Within r2SCAN+rVV10, Sr6TeSe5 (space group C2/m) (at 300 K) is found to have a lattice thermal conductivity within one 100 nm grain (a) of 5.0 W/(m K), a lattice thermal conductivity within one 100 nm grain (b) of 4.3 W/(m K) and a lattice thermal conductivity within one 100 nm grain (c) of 5.1 W/(m K).
Within r2SCAN, Al6O11Sr2 (space group Pnnm, orthorhombic) (at 600 K) is found to have a lattice thermal conductivity within one 100 nm grain (a) of 2.4 W/(m K), a lattice thermal conductivity within one 100 nm grain (b) of 1.5 W/(m K) and a lattice thermal conductivity within one 100 nm grain (c) of 2.5 W/(m K).